Relaxed structures from a DFT study of these cases:
- an O vacancy with 2 N in place of 2 O beside it near the interface of amorphous HfO2 on amorphous SiO2
- an O vacancy near the interface of amorphous HfO2 on amorphous SiO2

They can include metastable forms and reference structures, such as a clean host or a free molecule. Learned potentials proposed many of the starting structures, and made any amorphous part.

A periodic cell (Hf40N2O147Si35, charge +4), relaxed in r2SCAN:
224
Lattice="11 0 0 0 11 0 0 0 24.3671" pbc="T T T"
Si 7.935 2.351 0.226
Hf 3.266 10.745 0.245
O 7.049 3.765 0.268
O 1.162 3.271 0.534
O 0.69 8.674 0.461
Hf 4.317 7.605 0.877
O 6.978 1.251 0.994
O 9.27 2.796 1.078
Hf 10.649 4.668 1.063
O 8.812 5.796 1.109
O 6.234 8.066 1.222
O 1.558 0.22 1.305
Hf 10.762 10.29 1.291
O 8.985 8.661 1.416
Hf 7.216 10.053 1.51
O 3.969 0.837 1.878
O 3.398 9.252 1.936
O 9.012 0.109 2.031
Hf 2.207 2.094 2.011
O 0.546 5.966 2.326
O 4.103 3.3 2.414
O 3.37 6.687 2.442
Hf 7.781 4.891 2.578
Hf 5.605 1.918 2.72
O 0.162 1.596 2.954
O 7.344 2.956 3.023
O 0.164 9.054 2.984
O 5.827 10.779 3.009
Hf 9.212 1.876 3.079
O 9.69 4.206 3.132
Hf 1.639 7.62 3.239
O 5.87 5.369 3.344
O 1.583 3.596 3.365
Hf 9.316 8.217 3.438
O 7.554 9.15 3.361
Hf 3.841 4.979 3.533
Hf 3.721 10.458 3.531
O 8.17 6.48 3.85
O 2.506 1.014 3.853
Hf 0.251 5.012 4.312
O 8.187 0.584 4.481
O 2.787 8.72 4.532
O 2.111 5.975 4.583
O 10.859 7.112 4.567
O 5.264 1.681 4.673
Hf 1.085 2.044 4.878
Hf 6.71 10.091 4.904
O 9.874 2.405 5.171
O 3.707 3.804 5.199
Hf 6.567 6.21 5.191
O 4.69 10.152 5.295
O 9.145 8.945 5.42
O 0.205 0.213 5.515
O 4.476 6.248 5.466
O 6.143 8.178 5.48
O 7.148 4.351 5.651
O 1.135 3.865 5.876
O 9.947 5.253 5.941
Hf 9.252 0.414 6.148
Hf 4.165 8.288 6.072
Hf 4.296 2.204 6.342
O 2.372 1.365 6.442
Hf 8.778 3.683 6.368
Hf 9.934 7.359 6.398
Hf 2.733 5.119 6.503
O 7.426 10.579 6.847
O 7.959 6.672 6.901
Hf 1.261 10.76 7.142
O 0.329 8.622 7.172
O 8.4 1.883 7.274
O 2.732 9.416 7.387
O 5.971 2.726 7.581
O 0.958 5.979 7.593
O 4.789 0.563 7.658
O 3.304 6.873 7.655
O 3.66 3.835 7.75
O 10.445 0.107 8.001
O 5.068 8.791 7.986
Hf 6.78 0.902 8.231
O 9.082 4.217 8.417
O 5.664 5.731 8.406
Hf 1.605 7.778 8.496
Hf 7.716 6.124 8.807
Hf 3.915 10.3 8.939
O 2.068 0.383 9.049
O 1.026 3.283 8.959
Hf 10.976 4.894 9.006
O 9.689 6.8 9.024
Hf 5.225 3.786 9.099
Hf 4.809 7.361 9.253
O 6.937 7.753 9.647
O 8.581 1.012 9.675
O 3.1 8.396 9.772
O 5.97 10.6 9.769
O 4.029 2.187 9.896
O 0.401 9.121 9.85
Hf 10.275 10.926 9.95
O 7.097 4.552 10.025
O 6.427 2.221 10.102
Hf 8.379 3.019 10.146
Hf 2.006 2.094 10.183
O 0.953 6.396 10.197
N 3.48 5.005 10.617
Hf 10.303 7.691 10.754
O 9.047 9.423 10.792
O 10.097 4.025 10.856
N 2.578 4.201 10.867
O 0.112 1.465 11.014
Hf 7.028 9.322 10.974
O 5.103 8.255 11.235
O 3.863 10.561 11.169
Hf 5.069 1.268 11.373
O 8.762 6.724 11.686
O 6.995 0.126 12.061
Hf 1.989 5.877 12.071
Si 4.092 9.224 12.074
O 2.882 1.862 12.15
O 8.484 2.36 12.265
Hf 10.437 2.93 12.545
O 0.397 7.23 12.527
O 2.779 8.612 12.797
O 5.89 2.172 12.936
O 7.134 8.247 12.918
Si 7.316 1.415 13.017
O 0.815 4.48 13.241
Si 8.257 7.05 13.162
O 5.061 9.723 13.33
O 3.328 6.087 13.445
Si 2.179 1.494 13.585
O 0.601 1.846 13.623
O 2.292 10.908 13.746
O 7.708 5.792 14.002
O 9.381 7.825 14.044
Si 10.965 7.581 14.083
Si 6.104 8.774 14.148
Si 2.249 9.389 14.178
O 9.651 4.132 14.396
O 7.864 1.02 14.463
O 0.751 8.898 14.508
O 5.395 7.416 14.604
Si 4.335 6.16 14.7
O 2.924 2.239 14.788
Si 0.207 4.718 14.782
O 5.089 4.733 14.787
O 0.342 6.306 14.995
O 7.115 9.571 15.107
Si 8.306 4.831 15.177
O 3.181 9.125 15.444
Si 7.862 10.93 15.675
O 7.224 3.809 15.78
O 0.651 3.925 16.069
Si 5.607 3.9 16.091
O 3.533 6.34 16.089
O 9.387 10.851 16.202
Si 3.455 1.945 16.297
O 5.008 2.407 16.257
O 8.981 5.684 16.351
O 3.142 0.422 16.698
O 0.403 1.386 16.878
Si 3.471 9.857 16.872
O 7.034 0.374 16.97
O 5.034 9.813 17.148
O 2.594 2.844 17.336
Si 0.984 2.859 17.279
O 5.119 4.723 17.412
Si 10.103 0.599 17.476
Si 4.298 6.137 17.514
O 5.439 7.261 17.679
Si 9.024 5.766 17.987
O 2.689 9.06 18.017
Si 6.267 10.38 17.988
O 9.227 1.754 18.231
O 10.358 6.554 18.411
O 7.125 9.075 18.43
O 7.777 6.558 18.541
O 8.894 4.289 18.585
O 10.412 10.504 18.615
O 0.305 3.29 18.68
O 3.207 6.447 18.661
Si 6.593 7.579 18.761
Si 9.744 3.033 19.102
Si 2.709 7.926 19.183
O 5.912 0.209 19.315
O 1.223 7.812 19.714
Si 10.73 7.264 19.822
Si 9.829 10.156 20.099
O 9.795 8.542 20.195
O 6.053 7.347 20.265
O 3.685 8.421 20.387
O 8.345 10.748 20.353
Si 6.904 0.446 20.572
O 9.532 2.848 20.704
O 7.067 2.034 20.78
O 10.578 6.144 20.995
Si 4.774 7.562 21.234
O 10.811 10.855 21.186
Si 8.199 2.801 21.635
O 4.044 6.196 21.7
O 6.179 10.83 21.873
O 7.704 4.275 22.076
O 1.081 7.526 22.52
O 5.362 8.397 22.516
Si 0.371 0.332 22.612
O 0.946 1.865 22.562
Si 10.738 6.564 22.556
O 2.575 4.087 22.752
O 5.166 4.138 22.853
Si 3.858 5.103 22.9
O 1.684 10.3 22.944
O 9.457 7.417 23.014
Si 6.088 9.754 23.039
O 8.354 2.005 23.065
Si 6.644 4.625 23.257
Si 1.925 2.793 23.477
Si 1.559 8.691 23.49
O 10.911 5.352 23.62
O 6.716 6.169 23.627
O 10.387 0.059 23.843
O 7.509 9.44 23.774
O 3.135 8.656 23.895
O 3.016 1.783 24.153
O 3.849 5.934 24.284
Hf 8.065 7.447 24.342
O 5.248 10.33 24.318

A periodic cell (Hf40N2O147Si35, charge +3, net moment 1 μB), relaxed in r2SCAN:
224
Lattice="11 0 0 0 11 0 0 0 24.3671" pbc="T T T"
Hf 8.063 7.435 0.001
Si 7.941 2.337 0.223
O 7.051 3.743 0.241
Hf 3.278 10.739 0.259
O 1.167 3.265 0.54
O 0.687 8.685 0.482
Hf 4.309 7.595 0.898
O 6.982 1.235 0.986
O 9.274 2.776 1.079
Hf 10.641 4.649 1.079
O 8.795 5.775 1.128
O 6.229 8.051 1.225
O 1.568 0.219 1.302
Hf 10.769 10.305 1.33
O 8.978 8.646 1.442
Hf 7.217 10.044 1.53
O 3.972 0.833 1.888
O 3.421 9.257 1.94
O 8.998 0.094 2.044
Hf 2.208 2.086 2.026
O 0.534 5.95 2.332
O 4.096 3.299 2.434
O 3.357 6.682 2.45
Hf 7.782 4.894 2.621
Hf 5.597 1.911 2.739
O 0.143 1.539 2.95
O 7.335 2.949 3.014
O 0.163 9.054 3.005
O 5.827 10.772 3.02
Hf 9.201 1.864 3.096
O 9.686 4.185 3.137
Hf 1.629 7.609 3.277
O 1.541 3.562 3.362
O 5.871 5.381 3.353
O 7.542 9.138 3.382
Hf 9.313 8.22 3.476
Hf 3.858 4.986 3.557
Hf 3.722 10.444 3.557
O 2.495 0.995 3.853
O 8.174 6.482 3.875
Hf 0.242 4.995 4.32
O 8.187 0.572 4.493
O 2.795 8.704 4.54
O 2.108 5.954 4.584
O 10.864 7.103 4.583
O 5.253 1.672 4.683
Hf 1.073 2.021 4.888
Hf 6.704 10.085 4.931
O 9.871 2.399 5.17
O 3.708 3.799 5.204
Hf 6.568 6.208 5.233
O 4.688 10.139 5.316
O 9.147 8.94 5.445
O 4.476 6.244 5.472
O 6.147 8.177 5.519
O 0.207 0.212 5.551
O 7.165 4.33 5.608
O 1.128 3.849 5.865
O 9.937 5.237 5.932
Hf 4.176 8.271 6.131
Hf 9.25 0.393 6.17
O 2.373 1.367 6.439
Hf 4.293 2.201 6.371
Hf 8.774 3.672 6.382
Hf 9.937 7.334 6.435
Hf 2.707 5.101 6.51
O 7.957 6.667 6.88
O 7.413 10.579 6.864
O 0.318 8.632 7.177
Hf 1.274 10.785 7.196
O 8.384 1.874 7.264
O 2.725 9.423 7.393
O 5.948 2.745 7.606
O 0.913 5.966 7.57
O 3.249 6.855 7.635
O 4.783 0.545 7.664
O 3.61 3.799 7.752
O 10.428 0.112 8.018
O 5.012 8.686 8.064
Hf 6.761 0.924 8.246
O 5.675 5.724 8.304
O 9.044 4.238 8.429
Hf 1.576 7.769 8.491
O 0.847 3.166 8.815
Hf 7.682 6.128 8.797
Hf 10.976 4.865 9.019
O 9.664 6.837 8.969
Hf 3.938 10.243 8.96
O 2.093 0.426 9.062
Hf 5.174 3.836 9.131
Hf 4.688 7.197 9.362
O 8.581 1.067 9.682
O 6.878 7.69 9.701
O 5.99 10.577 9.735
O 3.044 8.388 9.789
O 0.38 9.165 9.849
O 4.031 2.192 9.885
O 7.052 4.587 10.043
Hf 10.271 10.964 9.962
Hf 2.013 2.225 10.116
O 6.403 2.242 10.128
O 0.904 6.447 10.145
Hf 8.342 3.053 10.166
N 3.582 5.237 10.403
N 2.592 4.338 10.64
Hf 10.288 7.71 10.718
O 9.017 9.449 10.766
O 10.085 4.044 10.853
Hf 7.004 9.303 10.945
O 0.14 1.506 11.02
O 3.899 10.558 11.189
O 5.072 8.24 11.263
Hf 5.024 1.307 11.403
O 8.766 6.719 11.661
Hf 2.076 5.878 11.937
O 6.955 0.125 12.051
O 2.888 1.88 12.13
Si 4.104 9.231 12.11
O 8.487 2.351 12.272
Hf 10.457 2.912 12.514
O 0.426 7.23 12.469
O 2.784 8.624 12.815
O 7.144 8.242 12.914
Si 7.31 1.401 13.007
O 5.894 2.181 12.962
Si 8.273 7.047 13.138
O 0.845 4.47 13.168
O 3.357 6.078 13.392
O 5.071 9.716 13.37
Si 2.191 1.509 13.566
O 0.614 1.855 13.639
O 2.305 10.923 13.748
O 7.728 5.794 13.993
Si 10.998 7.568 14.019
O 9.411 7.814 14.005
Si 6.123 8.752 14.152
Si 2.243 9.403 14.179
O 7.869 0.983 14.448
O 9.677 4.137 14.366
O 0.746 8.899 14.483
O 5.41 7.395 14.603
Si 0.251 4.714 14.708
Si 4.341 6.142 14.656
O 2.954 2.243 14.77
O 5.101 4.717 14.762
O 0.373 6.299 14.942
O 7.135 9.534 15.128
Si 8.34 4.829 15.155
O 3.162 9.135 15.457
Si 7.87 10.909 15.67
O 7.248 3.814 15.762
O 0.682 3.927 16.012
O 3.536 6.323 16.049
Si 5.629 3.902 16.068
O 9.394 10.843 16.21
Si 3.469 1.957 16.283
O 5.025 2.413 16.259
O 9.011 5.672 16.341
O 3.146 0.439 16.702
O 0.405 1.397 16.862
Si 3.462 9.871 16.876
O 7.038 0.364 16.962
Si 0.989 2.877 17.237
O 5.023 9.823 17.161
O 2.599 2.857 17.317
O 5.139 4.736 17.386
Si 10.113 0.606 17.47
Si 4.3 6.14 17.475
O 5.43 7.273 17.659
Si 9.028 5.766 17.973
O 2.675 9.075 18.022
Si 6.266 10.384 17.988
O 9.232 1.762 18.219
O 10.358 6.547 18.423
O 7.113 9.076 18.439
O 7.775 6.569 18.496
O 0.3 3.319 18.634
O 8.88 4.297 18.591
O 3.204 6.448 18.621
O 10.439 10.526 18.622
Si 6.585 7.575 18.743
Si 9.748 3.044 19.085
Si 2.713 7.92 19.168
O 5.923 0.22 19.314
O 1.236 7.789 19.722
Si 10.736 7.258 19.832
Si 9.848 10.163 20.1
O 6.052 7.316 20.247
O 9.813 8.549 20.189
O 8.36 10.75 20.338
O 3.7 8.411 20.365
Si 6.921 0.446 20.569
O 9.552 2.848 20.689
O 7.088 2.033 20.776
O 10.574 6.149 21.012
Si 4.781 7.553 21.223
O 10.815 10.854 21.204
Si 8.223 2.799 21.63
O 4.038 6.197 21.699
O 6.206 10.825 21.872
O 7.721 4.272 22.063
O 1.076 7.523 22.543
O 5.37 8.4 22.491
Si 0.375 0.327 22.635
O 0.953 1.859 22.574
Si 10.731 6.562 22.576
O 2.583 4.082 22.758
O 5.177 4.141 22.828
Si 3.866 5.1 22.899
O 9.453 7.417 23.032
Si 6.1 9.746 23.037
O 1.687 10.293 22.953
O 8.378 2 23.058
Si 6.657 4.617 23.244
Si 1.934 2.787 23.488
Si 1.557 8.69 23.513
O 10.898 5.344 23.632
O 6.73 6.16 23.614
O 7.512 9.425 23.784
O 10.393 0.056 23.865
O 3.136 8.644 23.907
O 3.03 1.779 24.154
O 3.864 5.925 24.285
O 5.251 10.326 24.305

A periodic cell (Hf40N2O147Si35, charge +2), relaxed in r2SCAN:
224
Lattice="11 0 0 0 11 0 0 0 24.3671" pbc="T T T"
O 7.008 3.611 0.135
Hf 8.043 7.322 0.111
Si 8.025 2.324 0.175
Hf 3.225 10.697 0.236
O 0.746 8.586 0.446
O 1.177 3.258 0.568
O 7.07 1.17 0.905
Hf 4.349 7.579 0.871
O 9.345 2.781 1.049
Hf 10.624 4.66 1.139
Hf 10.777 10.183 1.228
O 1.534 0.207 1.345
O 8.739 5.714 1.318
O 6.269 8.019 1.273
O 9.055 8.638 1.444
Hf 7.331 10.028 1.498
O 3.951 0.809 1.849
O 3.345 9.192 1.918
O 9.142 0.149 1.992
Hf 2.244 2.108 2.036
O 4.231 3.274 2.363
O 0.589 5.967 2.365
O 3.459 6.645 2.442
Hf 5.714 1.871 2.522
O 7.429 2.912 2.903
O 5.845 10.728 2.861
O 0.319 1.732 3.035
Hf 7.843 4.893 2.984
O 0.261 9.053 2.978
Hf 9.338 1.907 3.089
O 9.831 4.16 3.223
Hf 1.748 7.632 3.236
O 1.839 3.683 3.373
O 7.706 9.266 3.383
Hf 3.893 4.908 3.527
O 5.909 5.414 3.458
Hf 3.736 10.444 3.495
Hf 9.429 8.276 3.555
O 2.701 1.109 3.991
O 8.271 6.626 4.031
O 8.345 0.653 4.417
Hf 0.368 5.068 4.38
O 5.58 1.609 4.519
O 2.85 8.762 4.526
O 2.261 6.02 4.603
O 10.985 7.122 4.635
Hf 6.736 10.262 4.813
Hf 1.188 2.123 4.953
O 4.706 10.28 5.247
O 10.012 2.454 5.291
O 3.949 3.867 5.303
O 7.535 4.416 5.285
Hf 6.653 6.333 5.378
O 6.213 8.306 5.364
O 0.349 0.269 5.501
O 9.316 8.945 5.506
O 4.603 6.349 5.648
O 1.336 3.953 5.837
Hf 4.516 2.068 6.1
O 10.096 5.262 6.059
Hf 4.26 8.414 6.139
Hf 9.337 0.472 6.171
Hf 8.878 3.704 6.506
Hf 2.899 5.274 6.54
Hf 10.022 7.34 6.506
O 2.433 1.575 6.631
O 7.469 10.657 6.653
O 7.968 6.651 7.015
Hf 1.268 10.647 7.138
O 0.496 8.579 7.167
O 5.931 2.887 7.343
O 8.5 1.868 7.355
O 2.859 9.492 7.37
O 4.846 0.602 7.538
O 1.149 5.966 7.633
O 3.446 6.96 7.728
O 5.215 8.89 7.922
O 10.446 10.952 7.915
O 3.531 3.931 7.982
Hf 6.813 0.78 8.241
O 0.447 3.112 8.303
O 8.992 4.365 8.51
O 5.734 5.748 8.55
Hf 1.731 7.781 8.585
Hf 2.261 2.49 8.693
O 2.025 0.464 8.95
Hf 0.017 4.881 9.018
Hf 7.804 6.152 9.029
O 9.857 6.809 9
Hf 3.948 10.504 9.049
Hf 5.439 3.714 9.088
Hf 4.976 7.564 9.286
O 8.257 10.7 9.363
O 6.903 2.282 9.644
O 4.177 2.034 9.674
O 7.02 7.829 9.708
O 3.226 8.584 9.731
O 5.865 10.658 9.697
O 0.496 9.05 9.823
Hf 10.154 10.681 9.882
O 1.197 6.37 10.2
O 7.063 4.678 10.313
Hf 8.4 3.228 10.566
N 1.973 3.579 10.607
O 10.221 1.496 10.711
O 10.254 4.19 10.854
Hf 10.46 7.613 10.873
Hf 7.212 9.623 10.86
O 9.312 9.253 11.12
N 3.325 4.036 11.221
O 5.147 8.594 11.223
O 3.778 10.888 11.246
O 8.82 6.608 11.603
Hf 3.909 2.005 11.675
Hf 0.356 2.711 11.846
Hf 2.006 5.472 11.965
O 7.356 0.121 12.109
Si 4.175 9.566 12.122
O 8.038 2.645 12.374
O 2.087 1.625 12.492
O 0.546 7.049 12.547
O 5.533 1.972 12.714
O 7.239 8.314 12.812
O 2.849 9.013 12.885
Si 7.077 1.458 12.957
Si 8.304 7.079 13.06
O 0.845 4.316 13.223
O 3.26 6.294 13.22
O 5.198 9.952 13.352
O 0.008 1.975 13.715
O 9.521 7.757 13.913
Si 1.423 1.262 13.976
O 7.632 5.925 13.96
Si 6.191 8.848 14.002
Si 0.056 7.291 14.103
O 1.234 10.694 14.081
Si 2.131 9.382 14.301
O 5.362 7.525 14.373
O 7.386 1.134 14.517
O 9.41 4.134 14.502
Si 4.265 6.327 14.481
O 4.889 4.827 14.583
Si 10.994 4.411 14.677
O 1.041 8.323 14.787
O 2.52 1.815 14.997
O 0.188 5.979 14.993
O 7.137 9.537 15.104
Si 8.164 4.947 15.157
O 3.206 9.569 15.472
Si 7.662 0.004 15.633
O 7.013 3.952 15.698
Si 5.404 3.982 15.881
O 3.56 6.601 15.922
O 4.81 2.481 15.965
O 0.516 3.673 15.982
O 9.21 10.998 16.135
Si 3.358 1.928 16.388
O 8.674 5.851 16.401
O 6.816 0.291 16.978
O 0.389 1.249 16.97
Si 3.434 9.939 17.027
O 3.374 0.533 17.161
O 4.825 4.703 17.219
Si 0.904 2.781 17.269
Si 4.31 6.24 17.326
Si 9.992 0.549 17.45
O 2.509 2.891 17.369
O 4.921 9.546 17.445
O 5.689 7.056 17.502
Si 8.932 5.747 17.995
O 2.462 9.14 18.031
Si 6.221 10.256 18.053
O 9.156 1.688 18.26
O 10.329 6.44 18.415
O 7.173 8.996 18.435
O 8.81 4.214 18.451
O 3.307 6.623 18.523
O 10.254 10.386 18.542
O 0.231 3.262 18.652
Si 6.615 7.5 18.744
O 7.844 6.511 18.868
Si 9.673 3.011 19.049
Si 2.638 7.972 19.15
O 5.928 0.082 19.402
O 1.206 7.621 19.712
Si 10.689 7.15 19.826
Si 9.82 10.08 20.079
O 5.857 7.347 20.157
O 9.826 8.473 20.221
O 3.549 8.476 20.412
O 8.359 10.662 20.448
Si 6.924 0.373 20.631
O 9.517 2.876 20.657
O 7.084 1.967 20.793
O 10.494 6.073 21.039
O 10.864 10.82 21.1
Si 4.658 7.58 21.197
Si 8.214 2.78 21.608
O 3.927 6.216 21.685
O 7.665 4.241 22.019
O 6.209 10.819 21.965
O 1.026 7.473 22.499
O 5.352 8.356 22.467
Si 0.373 0.273 22.56
O 0.923 1.82 22.581
Si 10.668 6.524 22.589
O 2.533 4.067 22.764
O 5.121 4.154 22.773
Si 3.809 5.104 22.876
O 1.691 10.246 22.921
O 8.489 1.991 23.021
O 9.401 7.367 23.093
Si 6.081 9.68 23.065
Si 6.614 4.562 23.216
Si 1.899 2.763 23.494
Si 1.577 8.619 23.452
O 10.848 5.33 23.681
O 6.72 6.09 23.658
O 7.492 9.337 23.81
O 10.385 10.936 23.77
O 3.148 8.596 23.854
O 3.001 1.744 24.138
O 3.843 5.919 24.27
O 5.197 10.238 24.323

A periodic cell (Hf40N2O147Si35, charge +2), relaxed in r2SCAN:
224
Lattice="11 0 0 0 11 0 0 0 24.3671" pbc="T T T"
Hf 8 7.351 0.092
Si 7.996 2.321 0.17
O 7.009 3.632 0.154
Hf 3.2 10.703 0.238
O 0.699 8.593 0.459
O 1.13 3.268 0.567
O 7.04 1.177 0.909
Hf 4.31 7.582 0.865
O 9.319 2.774 1.04
Hf 10.581 4.671 1.112
Hf 10.742 10.201 1.24
O 1.496 0.216 1.341
O 8.706 5.737 1.284
O 6.222 8.054 1.265
O 9.004 8.648 1.448
Hf 7.299 10.047 1.52
O 3.934 0.814 1.847
O 3.347 9.223 1.906
O 9.104 0.155 2.014
Hf 2.217 2.108 2.026
O 4.191 3.276 2.344
O 0.556 5.971 2.34
O 3.402 6.679 2.439
Hf 5.677 1.881 2.557
O 7.395 2.915 2.904
Hf 7.785 4.905 2.928
O 5.838 10.763 2.906
O 0.274 1.751 3.031
O 0.21 9.073 2.988
Hf 9.296 1.923 3.092
O 9.782 4.178 3.189
Hf 1.691 7.648 3.244
O 1.813 3.696 3.352
O 5.854 5.436 3.401
O 7.665 9.277 3.407
Hf 3.842 4.92 3.484
Hf 3.724 10.458 3.495
Hf 9.381 8.272 3.553
O 2.631 1.088 3.953
O 8.22 6.619 3.995
Hf 0.338 5.065 4.335
O 8.301 0.658 4.442
O 2.804 8.783 4.518
O 5.491 1.661 4.559
O 2.219 6.028 4.594
O 10.946 7.125 4.611
Hf 1.155 2.115 4.94
Hf 6.737 10.251 4.891
O 7.452 4.417 5.214
O 4.707 10.249 5.234
O 9.958 2.502 5.272
O 3.928 3.907 5.264
Hf 6.609 6.329 5.35
O 6.224 8.303 5.419
O 0.275 0.3 5.506
O 9.232 8.887 5.521
O 4.569 6.368 5.628
O 1.298 3.944 5.811
O 10.081 5.279 6.007
Hf 4.234 8.416 6.119
Hf 9.282 0.572 6.196
Hf 4.494 2.167 6.173
Hf 8.81 3.797 6.452
Hf 2.85 5.26 6.509
Hf 9.958 7.308 6.51
O 2.429 1.566 6.597
O 7.463 10.719 6.767
O 7.924 6.539 7.013
O 0.482 8.525 7.143
Hf 1.182 10.532 7.088
O 8.397 1.996 7.289
O 2.851 9.481 7.337
O 4.874 0.603 7.514
O 5.904 2.91 7.467
O 1.125 5.907 7.623
O 3.417 6.928 7.726
O 3.465 3.83 7.891
O 5.17 8.897 7.908
O 10.337 10.877 7.893
Hf 6.786 1.021 8.282
O 0.371 3.027 8.293
O 8.984 4.36 8.476
Hf 2.189 2.369 8.619
O 5.674 5.752 8.586
Hf 1.718 7.741 8.575
O 1.921 0.336 8.845
Hf 10.976 4.811 8.99
O 9.848 6.792 8.952
Hf 3.962 10.534 8.995
Hf 7.782 6.089 9.082
Hf 5.237 3.827 9.218
Hf 4.936 7.561 9.255
O 3.934 1.765 9.603
O 6.08 10.57 9.604
O 8.574 1 9.686
O 6.962 7.794 9.689
O 3.2 8.582 9.722
O 0.477 9.028 9.812
O 6.385 2.294 9.932
Hf 10.217 10.788 9.891
O 1.149 6.336 10.148
O 7.064 4.582 10.246
Hf 8.31 2.946 10.45
N 2.1 3.629 10.534
O 10.229 3.892 10.771
Hf 10.451 7.624 10.798
O 9.127 9.277 10.753
N 3.545 4.076 10.899
Hf 7.075 9.479 10.958
O 0.09 1.056 11.052
O 5.107 8.522 11.259
O 3.942 10.851 11.284
O 8.768 6.555 11.424
Hf 4.081 1.936 11.62
Hf 0.582 2.774 11.813
Hf 2.177 5.524 11.864
Si 4.179 9.512 12.193
O 7.332 10.959 12.193
O 8.141 2.458 12.31
O 0.669 7.048 12.426
O 2.379 1.804 12.65
O 5.611 1.883 12.807
O 7.214 8.162 12.811
Si 8.317 6.935 12.938
O 2.788 9.075 12.891
Si 7.149 1.35 12.984
O 1.066 4.425 13.106
O 3.442 6.28 13.179
O 5.21 9.781 13.446
O 9.578 7.678 13.648
O 0.32 2.356 13.922
O 7.748 5.752 13.851
Si 0.109 7.216 13.972
Si 1.644 1.421 14.088
Si 6.266 8.73 14.086
O 1.25 10.875 14.064
Si 2.03 9.477 14.285
O 7.532 1.075 14.534
O 9.529 4.002 14.528
Si 4.339 6.237 14.526
O 5.5 7.395 14.549
Si 0.152 4.224 14.602
O 4.918 4.716 14.645
O 0.918 8.397 14.674
O 0.205 5.887 14.822
Si 8.287 4.854 15.117
O 7.299 9.471 15.076
O 2.717 1.825 15.173
O 3.086 9.628 15.474
Si 7.847 10.932 15.623
O 7.107 3.912 15.704
O 3.541 6.505 15.922
Si 5.51 3.938 15.961
O 0.715 3.81 16.06
O 9.411 10.973 16.08
O 4.96 2.434 16.209
O 8.747 5.851 16.309
Si 3.481 1.917 16.6
O 7.08 0.224 17.006
O 0.491 1.331 16.972
Si 3.496 9.932 17.003
O 5.062 9.656 17.136
O 3.374 0.5 17.331
Si 1.009 2.857 17.329
O 4.96 4.739 17.266
Si 10.109 0.584 17.424
Si 4.228 6.184 17.371
O 2.614 2.913 17.53
O 5.443 7.187 17.686
Si 8.937 5.762 17.915
O 2.649 9.023 18.012
Si 6.283 10.244 17.991
O 9.232 1.712 18.204
O 8.874 4.23 18.379
O 10.276 6.526 18.39
O 3.133 6.435 18.53
O 7.122 8.954 18.506
O 10.344 10.428 18.534
O 0.278 3.293 18.703
O 7.735 6.431 18.709
Si 6.552 7.468 18.812
Si 9.704 3.03 19.026
Si 2.645 7.87 19.148
O 5.902 0.101 19.304
O 1.17 7.714 19.701
Si 10.658 7.21 19.806
Si 9.818 10.127 20.045
O 9.776 8.52 20.197
O 5.96 7.258 20.298
O 8.352 10.735 20.337
O 3.61 8.356 20.374
Si 6.888 0.376 20.554
O 9.454 2.886 20.624
O 7.015 1.965 20.782
O 10.466 6.119 21.007
O 10.827 10.841 21.112
Si 4.689 7.513 21.248
Si 8.156 2.779 21.584
O 3.923 6.169 21.72
O 6.195 10.736 21.86
O 7.611 4.24 22.009
O 0.987 7.491 22.5
O 5.307 8.334 22.528
Si 0.331 0.281 22.573
O 0.879 1.827 22.588
Si 10.629 6.541 22.568
O 2.497 4.059 22.771
O 5.09 4.116 22.83
Si 3.783 5.071 22.916
O 1.648 10.253 22.932
O 8.436 1.996 23.004
Si 6.053 9.689 23.045
O 9.359 7.381 23.075
Si 6.587 4.561 23.228
Si 1.852 2.765 23.503
Si 1.53 8.629 23.465
O 10.804 5.335 23.647
O 6.681 6.095 23.656
O 7.457 9.367 23.812
O 10.339 10.945 23.78
O 3.101 8.598 23.864
O 2.955 1.755 24.154
O 3.805 5.897 24.302
O 5.159 10.308 24.259
